Simulation summary

When Cd3Hf2SnO9 (P3m1) is calculated with MACE-MPA-0 (machine-learned potential), the lowest optical phonon at the zone centre (negative if imaginary) is -237.5 cm⁻¹.

When LiC (Immm) ((001) plane strained biaxially by +4.5%, remaining dimensions unchanged) is calculated with PBEsol, the lowest optical phonon at the zone centre (negative if imaginary) is 273.2 cm⁻¹.

We ran PET-OMat-S+D3(BJ) (machine-learned potential) on AlTaO4 (R-3m) and found that its lowest optical phonon at the zone centre (negative if imaginary) is -73.96 cm⁻¹.

We ran PET-MAD-S 1.6 (machine-learned potential) on ZrMo2NbN4 (Cmmm) and found that its lowest optical phonon at the zone centre (negative if imaginary) is -345.5 cm⁻¹.

When Ga2AsSb (Pmn21) is calculated with PBEsol, the lowest optical phonon at the zone centre (negative if imaginary) is 49.08 cm⁻¹.

We ran PBEsol on MgO (Fm-3m) (+1.5% biaxial strain in the (111) plane) and found that its lowest optical phonon at the zone centre (negative if imaginary) is 368.8 cm⁻¹, its mean electronic relative permittivity is 3.198, its long-wavelength refractive index (mean over directions) is 1.788 and its birefringence (extraordinary less ordinary index) is -0.008. Measurements on unstrained MgO (Fm-3m) find an electronic permittivity of 2.95 (square of refractive index) and a refractive index of 1.7 (infrared material).

When ZrTiO4 (I-4m2) (+0.8% equibiaxial strain in (001)) is calculated with PBE, the lowest optical phonon at the zone centre (negative if imaginary) is -196.1 cm⁻¹ and the mean electronic relative permittivity is 5.611.

We ran PET-OMAD-S (machine-learned potential) on Y2GaN3 (Cm) and found that its lowest optical phonon at the zone centre (negative if imaginary) is 75.47 cm⁻¹.

When zinc-blende SiGe (-0.75% equibiaxial strain in (001)) is calculated with PBEsol, the lowest optical phonon at the zone centre (negative if imaginary) is 412.9 cm⁻¹.

When Sc2CaHfO6 (R3) is calculated with SevenNet-l3i5 (machine-learned potential), the lowest optical phonon at the zone centre (negative if imaginary) is 150.1 cm⁻¹.

When a sheet of BiSbSe2Te (biaxial in-plane strain ε = +3%) is calculated with MACE-MPA-0 (machine-learned potential), the lowest optical phonon at the zone centre (negative if imaginary) is 39.38 cm⁻¹.

When SrHF (F-43m) is calculated with PBEsol, the lowest optical phonon at the zone centre (negative if imaginary) is 218.4 cm⁻¹, the mean electronic relative permittivity is 2.823, the long-wavelength refractive index (mean over directions) is 1.680 and the birefringence (extraordinary less ordinary index) is 0.000.

We ran PBEsol on NiCu3 (Pm-3m) (lattice fixed to that of PtCu3) and found that its lowest optical phonon at the zone centre (negative if imaginary) is 147.9 cm⁻¹.

We ran MACE-MPA-0 (machine-learned potential) on Mg2AsCl (R3m) (remark: doubtful: it relaxed to a cell whose proportions differ from the given one's by over 8%) and found that its lowest optical phonon at the zone centre (negative if imaginary) is 51.75 cm⁻¹.

When CaF2 (Fm-3m) (+0.75% uniaxial strain parallel to [110]) is calculated with PET-OMAD-S (machine-learned potential), the lowest optical phonon at the zone centre (negative if imaginary) is 243.7 cm⁻¹.

We ran Stillinger-Weber (force field) on CdZnSe2 (R3m) ((0001) plane strained biaxially by +2%, remaining dimensions unchanged) and found that its lowest optical phonon at the zone centre (negative if imaginary) is 72.97 cm⁻¹.

We ran PBE on InAlO3 (R-3c) (lattice fixed to that of LaAlO3) and found that its lowest optical phonon at the zone centre (negative if imaginary) is -138.3 cm⁻¹.

When HfGeO4 (P-4m2) is calculated with PBE (remark: doubtful), the lowest optical phonon at the zone centre (negative if imaginary) is 15.43 cm⁻¹, the mean electronic relative permittivity is 5.879 and the long-wavelength refractive index (mean over directions) is 2.425.

We ran r2SCAN on B4NP3 (R3m) and found that its lowest optical phonon at the zone centre (negative if imaginary) is 179.1 cm⁻¹.

When wurtzite GaAs (P63mc) (at 1 GPa) is calculated with bond-order (force field), the lowest optical phonon at the zone centre (negative if imaginary) is 93.29 cm⁻¹.

When Na6S5O (P31m) (-1% equibiaxial strain in (0001)) is calculated with PBEsol, the lowest optical phonon at the zone centre (negative if imaginary) is 44.61 cm⁻¹.

We ran SevenNet-0+D3(BJ) (machine-learned potential) on Al2SeS (R3m) and found that its lowest optical phonon at the zone centre (negative if imaginary) is 49.02 cm⁻¹.

When Y2Ga2AlN5 (I4mm) is calculated with MACE-MPA-0 (machine-learned potential), the lowest optical phonon at the zone centre (negative if imaginary) is -337.4 cm⁻¹.

We ran PET-OMat-S (machine-learned potential) on FeNi3AgAl3 (P4mm) and found that its lowest optical phonon at the zone centre (negative if imaginary) is 95.17 cm⁻¹.